Formula & Symmetry & System & Method & Remark & Result \\
\hline
CaF₅In & C2/c & Sm substitutional on Ca & r²SCAN with HSE06 band edges & - & ZPL position for hole capture by a center of charge 0 5.60 eV; relaxation energy for hole capture in charge state 0 2.35 eV; average vibrational quantum for hole capture by a center of charge 0 42 meV; Huang–Rhys factor S (lower bound, hole capture, q = 0) 56.4; classical barrier ΔEb for non-radiative hole capture in the 0 charge state 1.13 eV; peak emission energy Eem for hole capture at charge 0 (if radiative) 3.25 eV \\
SrMgZnF6 & P-31c & F vacancy & r²SCAN with HSE06 band edges & further charges may be stable & ZPL position for hole capture by a center of charge -1 5.81 eV; relaxation energy for hole capture in charge state -1 2.40 eV; average vibrational quantum for hole capture by a center of charge -1 33 meV; Huang–Rhys factor S (lower bound, hole capture, q = -1) 71.8; classical barrier ΔEb for non-radiative hole capture in the -1 charge state 1.22 eV; peak emission energy Eem for hole capture at charge -1 (if radiative) 3.41 eV \\